Calculated properties

Formula & Case & Method & Remark & ¹³⁹La isotropic hyperfine coupling constant [MHz] & ¹³⁹La dipolar hyperfine term A$_{dip}$ (A∥ = A$_{iso}$ + 2A_dip) [MHz] \\
\hline
hexagonal La$_{2}$O$_{3}$ & chromium-for-lanthanum substitution (Cr$_{La}$), charge -1, spin 2, about C1 symmetry, nucleus: La with 7 O at 2.34 to 2.77 Å, 4.03 Å from the atom with the most spin & r2SCAN on HSE06 geometries & hardly checked against measurements for such a metal; the isotropic part lacks core polarization & 1.76 & 0.27 \\